Calculations on the gallium chromium telluride Ga2CrTe4 (space group P-3m1) with r²SCAN+rVV10 yield a barrier to sliding of 2.41 meV/Å² and a barrier to sliding, at the harder gap if there are two of 2.41 meV/Å².
Calculations on La4As2Br3 (space group P-3m1) with optB86b-vdW yield a barrier to sliding of 1.34 meV/Å² and a barrier to sliding, at the harder gap if there are two of 1.34 meV/Å².
With r²SCAN+rVV10, we obtain for CrSiSe3 (space group R-3) a barrier to sliding of 1.15 meV/Å² and a barrier to sliding, at the harder gap if there are two of 1.15 meV/Å².
With optB86b-vdW, we obtain for Sb2TeSe2 (space group R3m) a barrier to sliding of 3.79 meV/Å² and a barrier to sliding, at the harder gap if there are two of 3.79 meV/Å².
With r²SCAN+rVV10, we obtain for YTe3 (space group Cmcm) a barrier to sliding of 4.05 meV/Å².
Calculations on the nickel cobalt oxide NiCo3O8 (space group R-3m) with r²SCAN+U+rVV10 yield a barrier to sliding of 1.54 meV/Å².
With r²SCAN+D4, we obtain for TiS3 (space group P21/m) a barrier to sliding of 2.28 meV/Å² and a barrier to sliding, at the harder gap if there are two of 2.28 meV/Å².
With r²SCAN+D4, we obtain for ScSbS3 (space group P2_1/m) a barrier to sliding of 1.13 meV/Å² and a barrier to sliding, at the harder gap if there are two of 1.13 meV/Å².
Calculations on the niobium sulfide Nb3S2 (space group I4/mmm) with r²SCAN+rVV10 yield a barrier to sliding of 11.23 meV/Å² and a barrier to sliding, at the harder gap if there are two of 11.23 meV/Å².
Calculations on NbSiTe6 (space group C2/m) with r²SCAN+rVV10 yield a barrier to sliding of 5.92 meV/Å² and a barrier to sliding, at the harder gap if there are two of 5.92 meV/Å².
With r²SCAN+rVV10, we obtain for Sn2Te5 (space group C2/m) a barrier to sliding of 6.26 meV/Å² and a barrier to sliding, at the harder gap if there are two of 6.26 meV/Å².
With r²SCAN+rVV10, we obtain for the strontium bismuth oxide SrBi5O9 (space group P1) a barrier to sliding of 11.55 meV/Å² and a barrier to sliding, at the harder gap if there are two of 11.55 meV/Å².